{"formula": "SrPtGa2", "sg": "R-3m", "xc": "r2SCAN+SOC", "DOS within ~0.2 eV of E_F [states/eV per atom]": 0.733, "average Fermi velocity [10⁵ m/s]": 4.285}
{"formula": "SrIn4", "sg": "I4/mmm", "case": "on the lattice of KIn4", "xc": "HSE", "calculated VBM–CBM gap [eV]": 0.00}
{"formula": "BNbO4", "sg": "F-43m", "xc": "MACE-MPA-0 (machine-learned potential)", "formation energy from the elements [eV atom⁻¹]": -2.56}
{"formula": "beryllium mercury zinc sulfide (Be2Hg2ZnS5)", "sg": "I-4m2", "case": "-1.2% [110] uniaxial strain", "xc": "r²SCAN", "average transverse strain [%]": 0.425}
{"formula": "Rb2K3LiO2Te", "sg": "Pmm2", "xc": "DFT-LDA", "remark": "doubtful: it includes the strain energy of another functional's geometry", "formation energy from the elements [eV atom⁻¹]": -1.27}
{"formula": "Cd-Zn compound Cd2Zn3", "sg": "P-3m1", "case": "fixed Au2Zn3 cell", "xc": "GGA-PBEsol", "calculated VBM–CBM gap [eV]": 0.00}
{"formula": "lithium rhenium bromide (Li2ReBr6)", "sg": "R-3", "xc": "DD-r2SCANH", "remark": "not the ground state", "net magnetic moment μ [Bohr magnetons per atom]": 0.33}
{"formula": "InGa5ScN7", "sg": "R3m", "xc": "HSE", "mean atomic volume [Å^3/atom]": 12.4}